Calculated properties

When rutile-phase TiO2 with 1 substitutional Zr on the Ti sublattice per 8-formula-unit supercell ((110) thin film commensurately strained to MoO2, film space group Cm) is calculated with PBEsol (remark: not checked against measurements; for one orientation of the dopants), the total-energy difference (strained minus stress-free cell) is 210.7 meV per formula unit, the mean of the two in-plane principal stresses (tension taken as positive) is -13.6 GPa, the in-plane strain ε_a imposed through the basal lattice constant (tensile > 0) is 4.56 % and the film in-plane strain set through cell parameter c (positive in tension) is -6.96 %.
We ran LDA on anatase TiO2 ((001) film clamped to the lattice of SrVO3, space group I41/amd) (remark: not checked against measurements) and found that its total-energy difference (strained minus stress-free cell) is 5.2 meV per formula unit, its mean of the two in-plane principal stresses (tension taken as positive) is 2.8 GPa and its in-plane biaxial strain (tensile positive) is 0.91 %.